## gaseous C6H5F⁺, doublet, cation of: fluorobenzene
ωB97X-D3(BJ) results
bond length between C and F: 1.293 Å
shortest C–C bond distance: 1.361 Å
maximum C-C bond length: 1.424 Å
bond length between C and H: 1.084 Å

## gaseous CF3O, name: trifluoromethoxy radical
ωB97X-D3(BJ) results
bond length between C and F: 1.334 Å
internuclear separation R(C–O): 1.359 Å